Computed values

| Compound | Space group | Method | m_e* (DOS) [m_0] | Effective conduction band density of states (300 K) [per cm³] | Spacing of the two lowest CBs [eV] | Effective mass of a hole (m*_h) [m_0] | m*_DOS,h [m_0] | Effective valence band density of states (300 K) [per cm³] |
|---|---|---|---|---|---|---|---|---|
| Ag4SeS | P4mm | r2SCAN | 0.28 | 3.7e+18 | 0.70 | 0.50 | 0.87 | 2e+19 |